Crystal  Space group  Case  Method  Result
Ga2SeS  P-3m1  -  PBE+D3(BJ)  calculated Eg (direct) 1.172 eV
In3GaTe3Se  Immm  -  r2SCAN  near-Fermi-level density of states (DOS, window half-width ≈ 0.4 eV) 0.384 states/eV per atom
Zr2GaBi  Amm2  -  PET-OMAD-S (machine-learned potential)  average volume per atom 21.5 Å³/atom
(11-20)-oriented BeTiB surface  P-6m2  9.8 Å film  PBE  surface energy σ 3.30 J/m2